When C4H20B4Cl2N2O6 (space group P-1) (at 0.5 gigapascals) is calculated with r2SCAN+D4, the computed smallest direct gap is 4.382 eV. We ran SCAN+rVV10 on C5H4N2O2 (space group P21/m) ([010] axis strained by -3%, remaining dimensions unchanged) and found that its computed smallest direct gap is 3.164 eV.